{"formula": "Ba₂NaTlI₆", "sg": "#123", "xc": "GGA-PBE", "mean electron effective mass [m_e]": 0.67}
{"formula": "Zr₂SnPbO₆", "sg": "#160", "xc": "GGA-PBE", "mean electron effective mass [m_e]": 0.39}
{"formula": "Rh₃CaSrO₈", "sg": "#160", "xc": "revPBE", "density of states within about 0.4 eV of the Fermi level [states/eV per atom]": 0.552, "spin polarisation near the Fermi level [%]": -11.04, "largest spin moment on one atom [μB]": 0.163}
{"formula": "anatase-type SnO₂", "sg": "#141", "xc": "LDA", "static dielectric constant": 9.2, "measured": "SnO2 (cassiterite, P42/mnm): static permittivity 14 (natural mineral grains)"}
{"formula": "W3MoS8", "sg": "Imm2", "case": "+0.75% biaxial strain in the (010) plane", "xc": "PBE+D3(BJ)", "longest distance from S to its first shell of neighbours [Å]": 2.412, "strain normal to the (010) plane [%]": -0.238}
{"formula": "ReMo₂WS₈", "sg": "#25", "case": "-0.75% axial strain in the [001] direction", "xc": "PBE+D3(BJ)", "lattice constant a [Å]": 3.142, "lattice constant b [Å]": 12.08, "lattice constant c [Å]": 5.415, "density [g/cm³]": 6.612, "mean distance to the nearest neighbour [Å]": 2.392, "shortest distance from S to its first shell of neighbours [Å]": 2.369}
{"formula": "ZnSrNF", "sg": "#129", "xc": "SevenNet-0+D3(BJ) (machine-learned potential)", "volume [Å³/atom]": 14.0}
{"formula": "Ir₂TiTa", "sg": "#123", "xc": "GGA-PBEsol", "formation energy [eV/atom]": -0.73}
{"formula": "HgMn₂SeTe₂", "sg": "#156", "xc": "SevenNet-0 (machine-learned potential)", "remark": "not the ground state", "shear modulus (Hill average) [GPa]": 9.99, "Young's modulus (Hill average) [GPa]": 27.86, "elastic constant C11 [GPa]": 59.03, "elastic constant C12 [GPa]": 35.61, "elastic constant C13 [GPa]": 34.45, "elastic constant C33 [GPa]": 70.73}
{"formula": "sinoite (Si₂N₂O)", "case": "-2% axial strain in the [100] direction", "xc": "HSE06", "calculated band gap [eV]": 6.59}
{"formula": "Ni₆RhEr₄P₆", "sg": "#229", "xc": "GGA-PBE", "volume [Å³/atom]": 14.5}
{"formula": "2H-SiC", "sg": "#186", "xc": "GW (G0W0@PBE)", "calculated smallest direct gap [eV]": 4.987, "measured": "SiC (cubic, F-43m): smallest direct gap 6.0 eV (300 K)"}